Simulation summary

With r2SCAN, we obtain for the (11-21) surface plane of Yb-Mg-Bi compound YbMg₂Bi₂ (No. 164) an adsorption energy of CO by r2SCAN of -0.87 eV, an adsorption energy of H2O by r2SCAN of -1.02 eV and an adsorption energy of CO less that of H2O by r2SCAN of 0.16 eV.
With r2SCAN, we obtain for the (100) surface plane of Mg₂CrIr₅B₂ (magnesium chromium iridium boride) (No. 127) an adsorption energy of CO by r2SCAN of -2.817 eV.
Calculations on the (10-11) surface plane of Ba-Pd compound Ba₂Pd₁₇ (No. 166) (slab: large) with r2SCAN yield an adsorption energy of CO by r2SCAN of -2.32 eV.
Calculations on the (210) surface plane of AgSb₂Te₃Cl (No. 11) (slab: large) with r2SCAN yield an adsorption energy of CO by r2SCAN of -0.36 eV.
Calculations on the (114) surface plane of Fe-Pd compound FePd₇ (No. 139) with r2SCAN yield an adsorption energy of CO by r2SCAN of -2.049 eV.
With r2SCAN, we obtain for NdNi₂Si (neodymium nickel silicide) (No. 63) an adsorption energy of CO by r2SCAN of -2.06 eV and an adsorption energy of H less that of CO by r2SCAN of 1.42 eV.
Calculations on the (111) surface plane of Ti₂Rh₆B (titanium rhodium boride) (No. 225) with r2SCAN yield an adsorption energy of CO by r2SCAN of -2.43 eV.
Calculations on the (01-12) surface plane of Mo₂O₃ (molybdenum oxide) (No. 167) with r2SCAN (remark: relaxed again to a c axis 13% longer than its try's) yield an adsorption energy of CO by r2SCAN of -1.58 eV, an adsorption energy of H2O by r2SCAN of -1.44 eV and an adsorption energy of CO less that of H2O by r2SCAN of -0.14 eV.
Calculations on the (210) surface plane of Mg₂Ir₅AlB₂ (magnesium iridium aluminum boride) (No. 127) (slab: large) with r2SCAN yield an adsorption energy of CO by r2SCAN of -2.86 eV.
With r2SCAN, we obtain for the (100) surface plane of Hf₃ZrBN₃ (No. 221) an adsorption energy of CO by r2SCAN of -1.276 eV.
With r2SCAN, we obtain for the (102) surface of WGe2 (Pnma) an adsorption energy of CO by r2SCAN of -1.497 eV.
Calculations on the (110) surface of In5As3Se3 (Pmm2) with r2SCAN yield an adsorption energy of CO by r2SCAN of -0.33 eV, an adsorption energy of H2O by r2SCAN of -0.97 eV and an adsorption energy of CO less that of H2O by r2SCAN of 0.64 eV.
Calculations on MgTi₅N₆ (magnesium titanium nitride) (No. 12) with r2SCAN yield an adsorption energy of CO by r2SCAN of -0.66 eV.
With r2SCAN, we obtain for the (11-2) surface plane of Bi₄Sb₂S₉ (No. 15) (slab: large) an adsorption energy of CO by r2SCAN of -0.11 eV.
Calculations on the (001) surface plane of Ti₆O₇ (titanium oxide) (No. 12) with r2SCAN yield an adsorption energy of CO by r2SCAN of -1.595 eV.
With r2SCAN, we obtain for the (110) surface plane of Zr-Ti-Co compound ZrTi₂Co₃ (No. 123) an adsorption energy of CO by r2SCAN of -2.712 eV.
Calculations on Pd₁₃Si₂ (palladium silicide) (No. 2) with r2SCAN yield an adsorption energy of CO by r2SCAN of -2.229 eV.
Calculations on Ti₈N₅ (titanium nitride) (No. 115) with r2SCAN (remark: −4.76 eV on another face) yield an adsorption energy of CO by r2SCAN of -3.675 eV.
With r2SCAN, we obtain for the (121) surface of MnPd4 (I4/m) (slab: large) an adsorption energy of CO by r2SCAN of -2.00 eV.
With r2SCAN, we obtain for the (100) surface plane of Pr-Rh-Sn compound PrRh₂Sn₄ (No. 62) (slab: large) an adsorption energy of CO by r2SCAN of -1.222 eV.
Calculations on Cu3Te2 (P4mm) with r2SCAN (remark: −0.61 eV on another face) yield an adsorption energy of CO by r2SCAN of -0.81 eV.
Calculations on the (10-1) surface plane of AlSb₂Te₂Cl₄ (No. 2) (slab: large) with r2SCAN yield an adsorption energy of CO by r2SCAN of -0.19 eV.
With r2SCAN, we obtain for the (001) surface plane of BaRh₂P₂ (barium rhodium phosphide) (No. 139) an adsorption energy of CO by r2SCAN of -0.62 eV.
Calculations on the (111) surface plane of face-centered cubic Pd with r2SCAN yield an adsorption energy of CO by r2SCAN of -2.09 eV.
Calculations on the (001) surface plane of orthorhombic perovskite PbRuO₃ (No. 62) with r2SCAN yield an adsorption energy of CO by r2SCAN of -0.93 eV.
With r2SCAN, we obtain for Ho₃Te₂ (holmium telluride) (No. 62) (remark: −3.02 eV on another face) an adsorption energy of CO by r2SCAN of -3.60 eV.
Calculations on the (10-1) surface of Hf4Zr2C5 (C2/m) (slab: large) with r2SCAN yield an adsorption energy of CO by r2SCAN of -3.22 eV.
Calculations on the (010) surface plane of Cu₂ZnIn₂S₅ (copper zinc indium sulfide) (No. 8) (slab: large) with r2SCAN yield an adsorption energy of CO by r2SCAN of -0.70 eV.
With r2SCAN, we obtain for the (100) surface plane of Sc-Ti compound ScTi (No. 57) an adsorption energy of CO by r2SCAN of -3.831 eV.
Calculations on Zr₂TiN (zirconium titanium nitride) (No. 71) with r2SCAN (remark: −3.88 eV on another face) yield an adsorption energy of CO by r2SCAN of -4.182 eV.
With r2SCAN, we obtain for Pd4Ge (P-1) (remark: −1.93 eV on another face) an adsorption energy of CO by r2SCAN of -1.702 eV.
With r2SCAN, we obtain for the (100) surface plane of B1 TaC (slab: large) an adsorption energy of CO by r2SCAN of -0.856 eV.